Simulation summary

amorphous SiO$_2$ film surface with an areal OH density of 4.1/nm², reaction O-H* + AlMe2(OiPr) → O-AlMe2* + iPrOH (AlMe2(OiPr) = isopropoxodimethylaluminium) at a full inhibitor layer of (dimethylamino)trimethylsilane (bound by SiMe3(NMe2) + H* → SiC3H9* + C2H7N; 2.8 per nm²), less one molecule per cell,, 1.45 nm² supercell, gas pressure 10 Pa | transition-state theory on HSE06-D3(BJ)//r²SCAN+rVV10 (remark: not checked against measurements; from a constrained structure, not a true saddle; one patch of a glass that a learned potential made; the slab has a lower form; the true top may be higher; with estimated vibrations) | Arrhenius activation energy referenced to the adsorbed state at 250 °C 0.43 eV | base-10 logarithm of the unimolecular rate constant from the adsorbed state in s⁻¹ at 250 °C 8.9 | base-10 logarithm of the reverse rate coefficient in s⁻¹ at 250 °C 5.8 | log10 γ (γ = reaction probability per collision) at 250 °C -0.7
bare W(110) surface, reaction C5HF6O2* + H2 → Hhfac + H* at a full inhibitor layer of hexafluoroacetylacetone (enol) (bound by Hhfac → C5HO2F6* + ½ H2; 2.0 per nm²), 1.48 nm² supercell, gas pressure 10 Pa | transition-state theory on optB88-vdW//r²SCAN+rVV10 (remark: r2SCAN+rVV10 missed its lab check on layers' densities and losses; the adsorbed molecule has a nearly broken bond) | Arrhenius activation energy referenced to the adsorbed state at 250 °C 1.25 eV | base-10 logarithm of the unimolecular rate constant from the adsorbed state in s⁻¹ at 250 °C 0.6
clean TiN (100) facet, reaction MoF6 → MoF5* + F* at a full inhibitor layer of bis(dimethylamino)dimethylsilane (bound by SiMe2(NMe2)2 → SiC4H12N* + C2H6N*; 1.1 per nm²), 1.78 nm² supercell, gas pressure 10 Pa | transition-state theory on rev-vdW-DF2//r²SCAN+rVV10 (remark: not checked against measurements; from a constrained structure, not a true saddle; its electronic state is in doubt; with estimated vibrations) | Arrhenius activation energy referenced to the adsorbed state at 400 °C 0.63 eV | base-10 logarithm of the unimolecular rate constant from the adsorbed state in s⁻¹ at 400 °C 8.5 | base-10 logarithm of the reverse rate coefficient in s⁻¹ at 400 °C -2.7 | log10 γ (γ = reaction probability per collision) at 400 °C 0.0
amorphous Al$_2$O$_3$ film surface with an areal OH density of 7.2/nm², reaction O-[C6H15Si]* + MoCl5 → O-MoCl4* + [C6H15Si]Cl at a full inhibitor layer of butyl(dimethylamino)dimethylsilane (bound by SiMe2(nBu)(NMe2) + H* → SiC6H15* + C2H7N; 2.7 per nm²), 1.11 nm² supercell, gas pressure 10 Pa | transition-state theory on HSE06-D3(BJ)//r²SCAN+rVV10 (remark: not checked against measurements; an unconfirmed saddle; one patch of a glass that a learned potential made; the slab has a lower form; with estimated vibrations) | Arrhenius activation energy referenced to the adsorbed state at 400 °C 1.74 eV | base-10 logarithm of the unimolecular rate constant from the adsorbed state in s⁻¹ at 400 °C -2.7 | base-10 logarithm of the reverse rate coefficient in s⁻¹ at 400 °C 2.3 | log10 γ (γ = reaction probability per collision) at 400 °C -15.0
amorphous Si3N4 with 4.3 NH2 and 4.3 NH per nm², reaction [C6H4N3]* + MoO2Cl2 → Cl* + [C6H4N3]MoO2Cl at a full inhibitor layer of benzotriazole (bound by benzotriazole + NH2* → C6H4N3* + NH3; 3.4 per nm²), 1.16 nm² cell, gas at 10 Pa | transition-state theory on HSE06-D3(BJ)//r²SCAN+rVV10 (remark: not checked against measurements; an unconfirmed saddle; its edge-sharing tetrahedra may be unusually reactive; one patch of a glass that a learned potential made; the slab has a lower form; with estimated vibrations) | Arrhenius activation energy referenced to the adsorbed state at 400 °C 1.63 eV | base-10 logarithm of the unimolecular rate constant from the adsorbed state in s⁻¹ at 400 °C 1.0 | base-10 logarithm of the reverse rate coefficient in s⁻¹ at 400 °C 9.8 | log10 γ (γ = reaction probability per collision) at 400 °C -9.5
bare Ru(0001), reaction Ru(EtCp)2 → C14H17Ru* + H* (by C-H scission; Ru(EtCp)2 = bis(ethylcyclopentadienyl)ruthenium) at a full inhibitor layer of methanethiol (bound by MeSH → CH3S* + ½ H2; 6.3 per nm²), less one molecule per cell,, 1.57 nm² cell, gas at 10 Pa | transition-state theory on optB88-vdW//r²SCAN+rVV10 (remark: not checked against measurements; with estimated vibrations) | Arrhenius activation energy referenced to the adsorbed state at 250 °C 1.04 eV | base-10 logarithm of the unimolecular rate constant from the adsorbed state in s⁻¹ at 250 °C 2.8 | base-10 logarithm of the reverse rate coefficient in s⁻¹ at 250 °C 8.4 | log10 γ (γ = reaction probability per collision) at 250 °C -7.6
amorphous HfO$_2$ film surface with an areal OH density of 6.7/nm², reaction O-H* + Hf(MeCp)2Me(OMe) → O-Hf(MeCp)2Me* + MeOH (Hf(MeCp)2Me(OMe) = methoxo(methyl)bis(methylcyclopentadienyl)hafnium) at a full inhibitor layer of butanethiol (bound by BuSH + OH* → C4H9S* + H2O; 3.3 per nm²), less one molecule per cell,, 1.19 nm² supercell, gas pressure 10 Pa | transition-state theory on r²SCAN+rVV10 (remark: not checked against measurements; one patch of a glass that a learned potential made; with estimated vibrations) | Arrhenius activation energy referenced to the adsorbed state at 250 °C 0.35 eV | log10 of the frequency factor for reaction of the adsorbed molecule in s⁻¹ at 250 °C 10.4 | base-10 logarithm of the unimolecular rate constant from the adsorbed state in s⁻¹ at 250 °C 7.0 | base-10 logarithm of the reverse rate coefficient in s⁻¹ at 250 °C 10.4 | activation energy from the local Arrhenius slope for gaseous product desorption at 250 °C 0.60 eV | log10 of the prefactor of desorption of the gaseous product in s⁻¹ at 250 °C 15.7
bare Cu(111) surface, reaction [C4H9S]* + HfCpCl3 → Cl* + [C4H9S]Hf(C5H5)Cl2 (HfCpCl3 = trichloro(cyclopentadienyl)hafnium) at a full inhibitor layer of butanethiol (bound by BuSH → C4H9S* + ½ H2; 6.1 per nm²), 1.48 nm² supercell, gas pressure 10 Pa | transition-state theory on optB88-vdW//r²SCAN+rVV10 (remark: not checked against measurements; a surface atom is drawn up, over an unknown barrier; an inhibitor lifts off the surface, over an unknown barrier; from a constrained structure, not a true saddle; with estimated vibrations) | Arrhenius activation energy referenced to the adsorbed state at 250 °C 2.72 eV | base-10 logarithm of the unimolecular rate constant from the adsorbed state in s⁻¹ at 250 °C -13.5 | log10 γ (γ = reaction probability per collision) at 250 °C -27.3